Computed values

Formula  Symmetry  Case  Method  Remark  Result
cubic RhAl  Pm-3m  freestanding nanowire (growth direction [110], diameter 1.52 nm), 58 atoms/cell, cell formula Al29Rh29  PBEsol on rescaled r2SCAN geometries  this method missed its lab check on elements' work functions  Φ 4.25 eV
layer of Mo(ads) on Si-terminated hex-MoSi2(10-11)  -  supercell area of 1.07 nm²  rev-vdW-DF2  the surface itself rearranges; at best metastable in rev-vdW-DF2; lies above a mixture of thinner and denser layers in rev-vdW-DF2; may be far too high, as forms that rebuild the surface were set aside  φ (coverage 11.2 nm⁻²) 4.42 eV; Δq_Bader per adsorbate (mean, negative for electron gain) at 11.2 nm⁻² 0.08 e; φ (coverage 13.1 nm⁻²) 4.24 eV; Δq_Bader per adsorbate (mean, negative for electron gain) at 13.1 nm⁻² 0.07 e
Cu(110) + 22.3 H/nm² (adsorbed on the bare surface)  -  0.72 nm² supercell  rev-vdW-DF2//r2SCAN+rVV10  r2SCAN+rVV10 missed its lab check on level shifts  surface work function 5.80 eV; Δφ vs. the unmodified surface 1.07 eV
one W atom on free-standing graphene with a divacancy whose 4 rim atoms are replaced by N  -  where it lands, in a periodic sheet of 70 atoms  r2SCAN+rVV10  -  work function on the side with the atom 3.90 eV
OH-covered Al-terminated Al3Ta(110)  -  supercell area of 1.4 nm²  rev-vdW-DF2  the surface itself rearranges; may be far too high, as forms that rebuild the surface were set aside  φ (coverage 12.9 nm⁻²) 3.01 eV; Δq_Bader per adsorbate (mean, negative for electron gain) at 12.9 nm⁻² -0.90 e
V single atom on pristine 1T-phase TiS2 monolayer, free-standing  -  adsorbed state, 48-atom supercell of the sheet  r2SCAN+rVV10  -  work function on the side with the atom 5.05 eV
hexagonal MoP  P-6m2  self-supporting film (orientation (0001), thickness 3.02 nm), 19-atomic-layer slab with two Mo-terminated surfaces  PBEsol on rescaled r2SCAN geometries  this method missed its lab check on elements' work functions  Φ 4.17 eV
adlayer of Cp on N-terminated ε-TaN(10-11)  -  supercell area of 1.96 nm²  rev-vdW-DF2  a forced packing, past saturation  φ (coverage 4.1 nm⁻²) 3.68 eV; Δq_Bader per adsorbate (mean, negative for electron gain) at 4.1 nm⁻² -0.66 e
single silver atom on free-standing graphene with a triple vacancy  -  adsorbed state, 69-atom supercell of the sheet  r2SCAN+rVV10  -  work function on the side with the atom 4.59 eV
clean ruthenium (0001) surface  -  full inhibitor layer of (dimethylamino)dimethyl(3,3,3-trifluoropropyl)silane (bound by SiMe2(C2H4CF3)(NMe2) → SiC7H15NF3* + ½ H2), 1.57 nm² slab cell, inhibitor loading 1.9 molecules/nm²  r2SCAN+rVV10  -  work function (WF) 3.65 eV
cubic Pt  Fm-3m  self-supporting film (orientation (111), thickness 1.13 nm), thickness of 5 atomic planes  RPBE on rescaled PBEsol geometries  this method missed its lab check on elements' work functions  Φ 5.52 eV
adlayer of tmeda on Co/Si-terminated CoSi2(110)  -  1.62 nm² cell, tmeda: tetramethylethylenediamine  rev-vdW-DF2  -  φ (coverage 2.5 nm⁻²) 3.13 eV; Δq_Bader per adsorbate (mean, negative for electron gain) at 2.5 nm⁻² 0.01 e
tetragonal CuAl2  I4/mcm  self-supporting film (orientation (110), thickness 0.57 nm), ordered fluorine adsorption at 4.9 atoms/nm² on the upper face of a slab of 5 atomic planes, each side ending in Al initially 1.35 Å from the Al plane beneath  RPBE on rescaled r2SCAN geometries  this method missed its lab check on elements' work functions  work function Φ averaged over both faces 4.32 eV
coherent epitaxial Ru film on V(110)  -  2 monolayers  r2SCAN+rVV10  the slab's magnetism may be an artefact  surface work function 5.19 eV; closest film–substrate contact to V, first film layer 2.53 angstrom; average Bader charge of the first-layer atoms -0.35 e; magnitude of the Hirshfeld spin population N↑ − N↓ per atom in the top layer 0.01 μB; surface-layer d-band centre with respect to the Fermi level -1.62 eV
adlayer of atomic Mo on Mo/N-terminated β-Mo2N(001)  -  supercell area of 1.08 nm²  rev-vdW-DF2  lies above a mixture of thinner and denser layers in rev-vdW-DF2  φ (coverage 3.7 nm⁻²) 4.33 eV; Δq_Bader per adsorbate (mean, negative for electron gain) at 3.7 nm⁻² 0.11 e; φ (coverage 5.6 nm⁻²) 4.33 eV; Δq_Bader per adsorbate (mean, negative for electron gain) at 5.6 nm⁻² 0.10 e; φ (coverage 13.0 nm⁻²) 4.36 eV; Δq_Bader per adsorbate (mean, negative for electron gain) at 13.0 nm⁻² 0.10 e
adlayer of atomic Ir on Ir(211)  -  supercell area of 1.09 nm²  rev-vdW-DF2  at best metastable in rev-vdW-DF2; lies above a mixture of thinner and denser layers in rev-vdW-DF2  φ (coverage 17.4 nm⁻²) 5.54 eV; Δq_Bader per adsorbate (mean, negative for electron gain) at 17.4 nm⁻² -0.04 e